r2SCAN gives the (11-20) surface of RbAu3Si (R3m) (6.8 Å film) an E_vac − E_VBM of 3.68 eV. LDA gives the point defect Zr_Hf in AlB2-type hafnium diboride (P6/mmm) (substituted fraction x = 1/8) an electronic DOS in a window of about ±0.4 eV centered on the Fermi energy of 0.100 states/eV per atom. revTPSS predicts that tetragonal LaAg2AlIn (P4/mmm) (remark: doubtful: it includes the strain energy of another functional's geometry) has an E_form of -0.30 eV/atom. HSE06 gives the (100) surface of AgSbS2 (Pnma) (9.3 Å film) a calculated VBM–CBM gap of 1.57 eV. Experimentally, bulk AgSbS2 (phase not stated) has a band gap of 1.72 eV. PBEsol predicts that a monoclinic Sc3TaNb2C6(010) slab (C2/m) (film 4.8 angstroms in thickness) has a surface energy of 3.43 J/m^2. rev-vdW-DF2 predicts that orthorhombic Ta2Se5 (Pmmn) has an E_form of -0.40 eV/atom. r2SCAN gives a tetragonal palladium(II) fluoride(001) slab (film 5.2 angstroms in thickness) a mean nearest-neighbour distance of 1.967 Å, a film thickness (nucleus to nucleus) of 3.391 Å and a shortest interatomic distance of 1.950 Å. B3LYP gives Sr2AlSbO6 (Fm-3m) a calculated maximum bandgap in the neighbourhood of the Fermi energy of 4.258 eV and a calculated gap between the highest occupied and lowest unoccupied levels of 4.258 eV.